| Crystal | Case | Method | Remark | Bader charge of Mo (ground state) [e] | Bader charge of Mo (with the core hole, counting its charge) [e] |
|---|---|---|---|---|---|
| Mo(110) (clean surface) | surface Mo atom (bonded to 10 Mo, and to Mo of the adsorbate; level with the adsorbate-free surface's top heavy atom; one of 2 alike) beside reacted MoCl5 (split into ClMo (on Mo) and 4 × Cl (on Mo)), adsorption density 0.89 nm⁻² | r²SCAN on r²SCAN+rVV10 geometries | other products may be lower | 0.00 | -0.47 |